Simulation summary

1. trigonal ordered AlP$_{0.5}$As$_{0.5}$(11$\bar{2}$0) (P3m1, no. 156), 5.9 Å thick: PBE+D3 ionization potential 5.45 eV
2. tetragonal RhLi$_4$H$_4$(001) (I4/m, no. 87), 6.0 Å thick: revPBE (remark: doubtful: it includes the strain energy of another functional's geometry) surface energy per unit area 0.62 J m⁻²
3. HfZr3O8 (Pmm2): AM05 theoretical largest gap near E$_F$ 4.097 eV, theoretical HOMO-LUMO energy gap ΔE$_{HL}$ 4.097 eV
4. monoclinic Hg$_3$S$_2$Te (C2, no. 5): PBE+D3(BJ) lattice constant a 7.683 Å, lattice parameter b 4.226 Å, cell parameter along the c axis 9.697 Å
5. orthorhombic ordered Sn$_{0.5}$Ge$_{0.5}$Se (Pmc2$_1$, no. 26), two-dimensional structure, number of layers: 1: rev-vdW-DF2 (remark: doubtful) ionization potential 4.88 eV
6. hexagonal NbMnC$_2$(10$\bar{1}$0) (P6$_3$/mmc, no. 194), 9.8 Å thick: r2SCAN meta-GGA (remark: doubtful: it includes the strain energy of another functional's geometry) surface energy per unit area 1.72 J m⁻²
7. Ti2Ru2IrRhAl2 (I4mm): GGA-PBEsol bulk modulus 231 GPa
8. rhombohedral Al$_2$GaB$_2$N$_5$ (R3m, no. 160): HSE06 hybrid DFT theoretical largest gap near E$_F$ 3.973 eV, theoretical HOMO-LUMO energy gap ΔE$_{HL}$ 3.973 eV